DFT results

When Bi<sub>2</sub>LiKO<sub>6</sub> in R3 is calculated with SevenNet-0+D3(BJ) (machine-learned potential), the shear modulus (Hill average) is 46.94 GPa, the Young's modulus (Hill average) is 119.0 GPa, the elastic constant C11 is 146.1 GPa, the elastic constant C12 is 53.32 GPa, the elastic constant C13 is 56.50 GPa and the elastic constant C33 is 140.8 GPa.